When the antimony-arsenic pair (Sb<sub>Ge</sub>–As<sub>Ge</sub>) in Ge-I (lowest formation energy configuration for each q) is calculated with r²SCAN (remark: the pair may not be bound), the relaxation volume ΔV<sub>rel</sub> of the +2 charge state, Fermi energy at the valence band edge is 17.4 Å^3, the charge-state +2 relaxation volume, Fermi level pinned to the conduction band edge is 32.3 Å^3, the dΔE_f/dε for (001) in-plane biaxial strain (positive in tension), q = +2, ε<sub>F</sub> = 0 at the VBM is -101 meV/%, the minimum ∂E<sub>form</sub>/∂ε over orientations, uniaxial tension along [110] with lateral relaxation, charge state +2, Fermi level at E<sub>v</sub> is -51 meV/% and the upper limit over orientations of the formation energy vs. tensile strain slope, uniaxial stress along [110], charge +2, Fermi energy at the valence band edge is -49 meV/%.
When the hafnium-carbon pair (Hf<sub>Al</sub>–C<sub>O</sub>) in alpha-Al<sub>2</sub>O<sub>3</sub> (lowest formation energy configuration for each q) is calculated with DD-r²SCAN (remark: not checked against measurements), the relaxation volume ΔV<sub>rel</sub> of the -1 charge state, Fermi energy at the valence band edge is 17.3 Å^3, the charge-state -1 relaxation volume, Fermi level pinned to the conduction band edge is 9.3 Å^3, the dΔE_f/dε for (001) in-plane biaxial strain (positive in tension), q = -1, ε<sub>F</sub> = 0 at the VBM is -600 meV/%, the minimum ∂E<sub>form</sub>/∂ε over orientations, uniaxial tension along [100] with lateral relaxation, charge state -1, Fermi level at E<sub>v</sub> is -215 meV/% and the upper limit over orientations of the formation energy vs. tensile strain slope, uniaxial stress along [100], charge -1, Fermi energy at the valence band edge is -206 meV/%.